We ran r²SCAN on SrCaGe (Pnma) (temperature: 300) and found that its lattice thermal conductivity in its best direction at 300 K by the Boltzmann equation in r2SCAN is 1.90 W/(m K), its mean lattice thermal conductivity with one isotope of each element at 300 K by the Boltzmann equation in r2SCAN is 1.86 W/(m K), its share of the heat-carrying phonons' scattering that is by four-phonon collisions at 300 K by the Boltzmann equation in r2SCAN is 10.0 %, its free path beyond which half of the heat is carried at 300 K by the Boltzmann equation in r2SCAN is 17.8 nm, its lattice thermal conductivity along a at 300 K by the Boltzmann equation in r2SCAN is 1.71 W/(m K) and its lattice thermal conductivity along b at 300 K by the Boltzmann equation in r2SCAN is 1.90 W/(m K).